cluster of 3 Re atoms on Cu(111), energetically best arrangement flat on the substrate
functional: r2SCAN+rVV10
r_min(Re-Re) within the cluster: 2.34 Å
nearest-neighbor distance to a surface Cu atom: 2.45 Å
net Bader charge of the cluster: 0.18 e
net Hirshfeld spin moment of the cluster: 3.0 μ_B
E_adh, frozen free-cluster reference (positive = bound): 8.40 eV

supported Re_3 on the bare CoSi₂(111) surface terminated by the Si-Co-Si trilayer, energetically best arrangement flat on the substrate
functional: r2SCAN+rVV10
r_min(Re-Re) within the cluster: 2.78 Å
nearest-neighbor distance to a surface Si atom: 2.41 Å
net Bader charge of the cluster: -0.60 e
net Hirshfeld spin moment of the cluster: 2.4 μ_B
E_adh, frozen free-cluster reference (positive = bound): 15.12 eV

cluster of 3 Re atoms on Ag(111), energetically best arrangement flat on the substrate
functional: r2SCAN+rVV10
r_min(Re-Re) within the cluster: 2.31 Å
nearest-neighbor distance to a surface Ag atom: 2.72 Å
net Bader charge of the cluster: 0.29 e
net Hirshfeld spin moment of the cluster: 3.3 μ_B
E_adh, frozen free-cluster reference (positive = bound): 6.37 eV